Task: estimate the r²SCAN+rVV10 result for a surface Ru atom (bonded to O and 9 Ru, and to F of the adsorbate; 1.1 Å below the adsorbate-free surface's top heavy atom; one of 2 alike) beside reacted hexafluorobutadiene (split into F (on Ru) and C4F5 (on O and Ru)) on Ru(0001)-(2×2) with 0.25 ML of O in hcp sites (adsorbed at an areal density of 0.99/nm²) (remark: other products may be lower).
Answer: d(Ru–O) 2.01 Å, shortest Ru–Ru bond length 2.54 Å, longest Ru–Ru bond 2.87 Å and bond length between surface Ru and adsorbate F 2.15 Å